Simulation summary

| Formula | Space group | Method | Atomic volume [Å³/atom] |
|---|---|---|---|
| MgCd2Sn | P4/mmm | DFT-LDA | 21.3 |